Computed values

DFT (r2SCAN) run on Cu₄ZnFeGe₂S₈ (Amm2) finished: mean Bader charge (Cu) = 0.55 e, mean Bader charge (Zn) = 0.96 e, mean Bader charge (Fe) = 1.05 e, mean Bader charge (Ge) = 1.34 e, mean Bader charge (S) = -0.86 e
DFT (r2SCAN) run on Y₆Co₂Bi (Immm) finished: mean Bader charge (Y) = 1.08 e, mean Bader charge (Co) = -2.22 e, mean Bader charge (Bi) = -2.07 e
DFT (r2SCAN) run on La₂Pd₃CuSi₄ (P4̄m2) finished: mean Bader charge (La) = 1.58 e, mean Bader charge (Pd) = -1.09 e, mean Bader charge (Cu) = -0.23 e, mean Bader charge (Si) = 0.09 e
DFT (r2SCAN) run on Y2AgGa8 (P4/mmm) finished: mean Bader charge (Y) = 1.50 e, mean Bader charge (Ag) = -0.59 e, mean Bader charge (Ga) = -0.30 e
r2SCAN+rVV10 run on CsKSn₂Bi₂ (P3m1) finished: mean Bader charge (Cs) = 0.68 e, mean Bader charge (K) = 0.75 e, mean Bader charge (Sn) = -0.11 e, mean Bader charge (Bi) = -0.60 e
DFT (r2SCAN) run on VNiPd₆ (P4/mmm) finished: mean Bader charge (V) = 1.31 e, mean Bader charge (Ni) = 0.41 e, mean Bader charge (Pd) = -0.29 e
DFT (r2SCAN) run on BaCo2Ga6Al3 (P6/mmm) finished: mean Bader charge (Ba) = 1.23 e, mean Bader charge (Co) = -2.34 e, mean Bader charge (Ga) = -0.28 e, mean Bader charge (Al) = 1.70 e
DFT (r2SCAN) run on ZrTiSnO₆ (P4₂nm) finished: mean Bader charge (Zr) = 2.72 e, mean Bader charge (Ti) = 2.40 e, mean Bader charge (Sn) = 2.61 e, mean Bader charge (O) = -1.29 e
DFT (r2SCAN) run on TiRh₅P (P4/mmm) finished: mean Bader charge (Ti) = 1.58 e, mean Bader charge (Rh) = -0.31 e, mean Bader charge (P) = -0.02 e
r2SCAN+rVV10 run on Tl₅PaS₅ (C2/m) finished: mean Bader charge (Tl) = 0.56 e, mean Bader charge (Pa) = 2.31 e, mean Bader charge (S) = -1.03 e
r2SCAN+rVV10 run on Cs₂AgCuBr₄ (Fddd) finished: mean Bader charge (Cs) = 0.85 e, mean Bader charge (Ag) = 0.40 e, mean Bader charge (Cu) = 0.51 e, mean Bader charge (Br) = -0.65 e
r2SCAN+rVV10 run on C₂₆H₂₇NO₄ (P1) finished: mean Bader charge (C) = 0.17 e, mean Bader charge (H) = 0.05 e, mean Bader charge (O) = -1.18 e, mean Bader charge (N) = -1.09 e
r2SCAN+rVV10 run on SrAg₂ThBr₈ (P1̄) finished: mean Bader charge (Ag) = 0.49 e, mean Bader charge (Sr) = 1.60 e, mean Bader charge (Th) = 2.45 e, mean Bader charge (Br) = -0.63 e
r2SCAN+rVV10 run on Sr₂La₄Sb₃N₂ (I4/mmm) finished: mean Bader charge (Sr) = 1.43 e, mean Bader charge (La) = 1.56 e, mean Bader charge (Sb) = -1.85 e, mean Bader charge (N) = -1.79 e
DFT (r2SCAN) run on Tb2Mn3Cu9P7 (P-6) finished: mean Bader charge (Tb) = 1.67 e, mean Bader charge (Mn) = 0.99 e, mean Bader charge (Cu) = 0.18 e, mean Bader charge (P) = -1.14 e
r2SCAN+U run on RbNpWO₆ (Imma) finished: mean Bader charge (Rb) = 0.93 e, mean Bader charge (Np) = 2.78 e, mean Bader charge (W) = 3.26 e, mean Bader charge (O) = -1.16 e
DFT (r2SCAN) run on dehydrated K-natrolite (K₂Al₂Si₃O₁₀) finished: mean Bader charge (K) = 0.90 e, mean Bader charge (Al) = 2.58 e, mean Bader charge (Si) = 3.33 e, mean Bader charge (O) = -1.70 e
r2SCAN+rVV10 run on C2H5Cu2N5O5S (P21/c) finished: mean Bader charge (Cu) = 1.19 e, mean Bader charge (C) = 1.62 e, mean Bader charge (O) = -1.36 e, mean Bader charge (N) = -1.08 e, mean Bader charge (H) = 0.51 e, mean Bader charge (S) = 4.04 e
DFT (r2SCAN) run on SrMn₂P₄ (I4/mmm) finished: mean Bader charge (Sr) = 1.48 e, mean Bader charge (Mn) = 0.56 e, mean Bader charge (P) = -0.65 e
DFT (r2SCAN) run on Ca₅Al₃ (I4/mcm) finished: mean Bader charge (Ca) = 1.28 e, mean Bader charge (Al) = -2.13 e
DFT (r2SCAN) run on YSi (Cmcm) finished: mean Bader charge (Y) = 1.49 e, mean Bader charge (Si) = -1.49 e
r2SCAN+rVV10 run on UBiSb (P4/nmm) finished: mean Bader charge (U) = 1.47 e, mean Bader charge (Bi) = -0.37 e, mean Bader charge (Sb) = -1.10 e
DFT (r2SCAN) run on Zr2AgIn (I4/mmm) finished: mean Bader charge (Zr) = 1.04 e, mean Bader charge (Ag) = -1.18 e, mean Bader charge (In) = -0.90 e
DFT (r2SCAN) run on BaB₄S₇ (Pmn2₁) finished: mean Bader charge (Ba) = 1.54 e, mean Bader charge (B) = 1.61 e, mean Bader charge (S) = -1.14 e
r2SCAN+rVV10 run on BeSe (P3̄m1) finished: mean Bader charge (Be) = 1.64 e, mean Bader charge (Se) = -1.64 e
DFT (r2SCAN) run on Fe₁₄ZnGa (Cmmm) finished: mean Bader charge (Fe) = 0.02 e, mean Bader charge (Zn) = -0.11 e, mean Bader charge (Ga) = -0.16 e
r2SCAN+rVV10 run on NaPbInTe₃ (P2₁/m) finished: mean Bader charge (Na) = 0.85 e, mean Bader charge (Pb) = 0.72 e, mean Bader charge (In) = 0.80 e, mean Bader charge (Te) = -0.79 e
DFT (r2SCAN) run on NiRh₄ZnAl₂ (P4/mmm) finished: mean Bader charge (Ni) = 0.28 e, mean Bader charge (Rh) = -1.19 e, mean Bader charge (Zn) = 0.47 e, mean Bader charge (Al) = 2.02 e
DFT (r2SCAN) run on TiTaRhPt (I4̄m2) finished: mean Bader charge (Ti) = 1.40 e, mean Bader charge (Ta) = 1.24 e, mean Bader charge (Rh) = -1.09 e, mean Bader charge (Pt) = -1.55 e
r2SCAN+rVV10 run on CsAg₂LaBr₆ (C2/m) finished: mean Bader charge (Cs) = 0.88 e, mean Bader charge (Ag) = 0.45 e, mean Bader charge (La) = 2.00 e, mean Bader charge (Br) = -0.63 e
DFT (r2SCAN) run on B33 ZrPd finished: mean Bader charge (Zr) = 1.62 e, mean Bader charge (Pd) = -1.62 e
r2SCAN+rVV10 run on CH4LaNaO7P2 (P21/c) finished: mean Bader charge (Na) = 0.90 e, mean Bader charge (La) = 2.31 e, mean Bader charge (H) = 0.35 e, mean Bader charge (C) = -1.38 e, mean Bader charge (P) = 3.68 e, mean Bader charge (O) = -1.51 e